Simulation summary

tetragonal Mo2 Si10 Ta1 W2 (space group I4/mmm), Sn_Si (next to 5 Si, 1 Ta and 4 W), 5% Sn | SOGGA11 | density of states within about 0.4 eV of the Fermi level: 0.186 states/eV per atom
monoclinic O1 Sc3 Sn1 (space group C2/m) | SG4 | density of states within about 0.4 eV of the Fermi level: 0.863 states/eV per atom
cubic N3 Y4 (space group Pm-3m), C_N, 1 in 24 | r²SCAN | density of states within about 0.4 eV of the Fermi level: 0.330 states/eV per atom
cubic Po1 Y1 (space group Fm-3m), neutral Y_Po, 32-atom cell | HSE06 | density of states within about 0.4 eV of the Fermi level: 0.604 states/eV per atom
NbV4Pt5 (space group P4/mmm) | WC | density of states within about 0.4 eV of the Fermi level: 0.818 states/eV per atom
tetragonal In5 Rh1 (space group I4/mcm), Mg_In (10-fold site), 1 in 20 | HSE06 | density of states within about 0.4 eV of the Fermi level: 0.376 states/eV per atom
1T-TaS2 (space group P-3m1), Ga substituting for Ta, 1 in 9 | HSE06+D3(BJ) | density of states within about 0.4 eV of the Fermi level: 0.321 states/eV per atom
Ti3C2Si (space group P63/mmc), Al substituting for Ti (6-fold site), 1 in 24 | r²SCAN+D3(BJ)-ATM | density of states within about 0.4 eV of the Fermi level: 0.290 states/eV per atom
trigonal As2 Hf3 Sb2 Zr1 (space group P3m1), neutral V_As (next to 3 Hf and 3 Zr), 32-atom cell | HSE06 | density of states within about 0.4 eV of the Fermi level: 0.385 states/eV per atom
tetragonal Co4 Ni1 Pt5 (space group P4/mmm) | LDA | density of states within about 0.4 eV of the Fermi level: 1.340 states/eV per atom | spin polarisation near the Fermi level: -43.19 % | largest spin moment on one atom: 1.814 μB
Rh3NiB2 (space group C2/m) | N12 | density of states within about 0.4 eV of the Fermi level: 0.641 states/eV per atom
cubic Al12 Mn1 (space group Im-3), Ga_Al, 1 in 24 | LDA | density of states within about 0.4 eV of the Fermi level: 0.311 states/eV per atom
Nb3 Se8 W1, neutral V_Nb (site 1 of 3) in a sheet, 36-atom cell | r²SCAN | density of states within about 0.4 eV of the Fermi level: 0.504 states/eV per atom
orthorhombic Co5 Fe1 Zr6 (space group Cmmm) | r²SCAN | density of states within about 0.4 eV of the Fermi level: 0.544 states/eV per atom | spin polarisation near the Fermi level: 48.64 % | largest spin moment on one atom: 1.531 μB
cubic Co4 Ta1 Zr1 (space group F-43m) | GAM | density of states within about 0.4 eV of the Fermi level: 1.548 states/eV per atom | spin polarisation near the Fermi level: -27.82 % | largest spin moment on one atom: 1.331 μB
NiPdTl12 (space group I4/mmm) | LDA | density of states within about 0.4 eV of the Fermi level: 0.514 states/eV per atom